{"formula": "non-crystalline InGaZnO4", "case": "In atom (bonded to 5 O; to 6 O without the defect; 3.43 Å from the defect) at interstitial H (charge -1; as H on metal; nearest metals In at 1.7 Å, Ga at 1.9 Å, Ga at 2.9 Å, In at 3.4 Å and In at 3.5 Å)", "xc": "LAK on r2SCAN geometries", "remark": "such values missed their lab check, which had only other elements; a learned potential made the glass; usually not the lowest form at this charge", "¹¹⁵In NMR quadrupolar coupling parameter C_Q [MHz]": 233}